First-principles data

MnNi3Ga2 [P-3m1, no. 164], up-up-down spin configuration
functional: DFT-PBEsol
magnetization M: 0.22 μB per atom

PtZn7Ni [Fmm2, no. 42]
functional: DFT-HSE06
electronic DOS in a window of about ±0.2 eV centered on the Fermi energy: 0.250 states/eV per atom

LaTaO4 [Pbca, no. 61], ε_biax = +1.2% in the (001) plane
functional: DFT-r2SCAN
harmonic mean of the directional hole effective masses: 0.919 m0
strain energy: 3.757 meV atom⁻¹
mean in-plane stress σ∥ (positive = tensile): 3.483 GPa

Ba2InP2 [Cmc21, no. 36], ε_biax = +1% in the (001) plane
functional: SevenNet-0 (machine-learned potential)
remark: doubtful: it relaxed to a cell whose proportions differ from the given one's by over 8%
strain energy: 1.042 meV atom⁻¹
mean in-plane stress σ∥ (positive = tensile): 0.460 GPa